Simulation summary

formula  symmetry  system  functional  remark  surface energy [J/m2]
CdBiSb  P3m1  (11-20) surface, 6.4 Å film  PET-OMat-S (machine-learned potential)  -  0.27
La4Y4Sc  I4/mmm  (001) facet, 5.1 Å thick film  PBEsol  -  0.92
Nb2Ru3Al  P4/mmm  (110) facet, 4.4 Å thick film  r2SCAN  -  2.21
La3Ru2Cu4  C2/m  (010) facet, 4.2 Å thick film  HSE06  doubtful: it includes the strain energy of another functional's geometry  0.93
FeCo4Pt  P6/mmm  (10-10) facet, 3.5 Å thick film  HSE06  doubtful: it includes the strain energy of another functional's geometry  1.76
Ti2WMoC4  R3m  (11-20) facet, 6.1 Å thick film  PBEsol  -  3.15
TaMnCo2  Fm-3m  (110) surface, 8.3 Å film  r2SCAN  -  2.78
MgRh2Bi4  R-3m  (10-11) surface, 11.6 Å film  HISS  doubtful: it includes the strain energy of another functional's geometry  0.75